TaAl3 (I4/mmm), D022 structure, in uniaxial strain normal to (001), lateral lattice held
functional: r²SCAN
remark: past the first instability in r2SCAN
Cauchy stress at 18% tensile strain: 30.9 GPa
Cauchy stress at 21% tensile strain: 32.1 GPa
Cauchy stress at 24% tensile strain: 32.6 GPa
Cauchy stress at 27% tensile strain: 32.3 GPa
Cauchy stress at 30% tensile strain: 31.5 GPa